Computed values

We ran DD-RSH-CAM on BeLiVO4 (I-4, #82) (+0.75% biaxial strain in the (100) plane) and found that its computed bandgap energy is 7.49 eV.
We ran HSE on HfZr2Rh (P4/mmm) and found that its computed bandgap energy is 0.00 eV.
When Rb2AsOF5 (I4mm, #107) is calculated with vdW-DF2, the lowest zone-center optical phonon frequency (negative if imaginary) is 60.75 cm^-1.
We ran Tersoff (force field) on ZnO (P63mc) (+0.5% biaxial strain in the (11-20) plane) and found that its elastic strain energy is 0.421 meV atom⁻¹ and its ⟨σ∥⟩ (tension positive) is 1.161 GPa.
When ScPt2Ag (P4/mmm) is calculated with HSE (remark: doubtful), the density of states within about 0.2 eV of the Fermi energy is 0.292 states/eV per atom and the ⟨vF⟩ is 5.649 10⁵ m/s.
When CaInAsO (P63mc) is calculated with SevenNet-0 (machine-learned potential), the cell volume per atom is 22.2 Å³ per atom.
When TlNiF6 (R-3, #148) is calculated with GGA-PBEsol, the density of states within about 0.2 eV of the Fermi energy is 0.368 states/eV per atom, the spin polarization around the Fermi energy is 99.97 % and the max. atomic spin moment ms is 0.758 μ_B.
We ran GGA-PBEsol on CaPd5Si (P4/mmm, #123) and found that its formation energy from the elements is -0.62 eV/atom.
When Zn2SeCl2 (C2/m, #12) is calculated with HSE06+D3(BJ), the cell volume per atom is 19.9 Å³ per atom.
We ran r²SCAN on Ca2CuAl3 (R-3m) and found that its formation energy from the elements is -0.32 eV/atom.
When FeCo3Pt2 (P2/m) is calculated with PET-OMat-S (machine-learned potential), the cell volume per atom is 12.8 Å³ per atom.
We ran SevenNet-l3i5 (machine-learned potential) on Na2HOBr (P21/m, #11) and found that its formation energy from the elements is -1.46 eV/atom.
We ran GGA-PBEsol on L21 YCu2In and found that its bulk modulus is 97 GPa.
We ran GGA-PBEsol on Li2TaNbO6 (P1) (remark: doubtful) and found that its directionally averaged hole effective mass (harmonic mean) is 1.629 m_0.
When Zn5S2Te3 (Imm2) is calculated with Stillinger-Weber (force field), the cell volume per atom is 24.9 Å³ per atom.
When V2IrCu (P4/mmm, #123) is calculated with MACE-MPA-0 (machine-learned potential), the formation energy from the elements is -0.16 eV/atom.
When Cu4BP (P4/mmm) (on the lattice of Ni4BP) is calculated with GGA-PBEsol, the computed bandgap energy is 0.00 eV.
When ZnHgSn2O6 (R3, #146) (on the lattice of ZnHgPb2O6) is calculated with QSGW, the computed smallest valence-to-conduction band gap at the same k-point is 2.001 eV.
When beta-SnTe (+1% biaxial strain in the (111) plane) is calculated with PBEsol+SOC (remark: without LO-TO splitting), the highest optical phonon frequency at Γ is 26 cm^-1. In the lab, unstrained SnTe (rock salt, Fm-3m) shows a zone-centre TO phonon of 3.2 meV (4 K).
When Co2Si (Fm-3m, #225) is calculated with HSE (remark: without LO-TO splitting), the highest optical phonon frequency at Γ is 466 cm^-1.
We ran r²SCAN on Ta2WN3 (P-62c, #190) (on the lattice of Ta2NbN3) and found that its density of states within about 0.4 eV of the Fermi energy is 0.361 states/eV per atom.
We ran SevenNet-0 (machine-learned potential) on LuAu5 (F-43m, #216) and found that its longitudinal acoustic velocity (polycrystalline average) is 2.932 km s⁻¹, its polycrystalline transverse sound velocity is 0.999 km s⁻¹ and its elastic Debye temperature θD is 125.3 K.
When ZnSbAs2 (Cm, #8) is calculated with GGA-PBEsol, the bulk modulus is 65 GPa.
When Mg3BeTe4 (P-43m, #215) is calculated with DFT-LDA, the cell volume per atom is 29.5 Å³ per atom.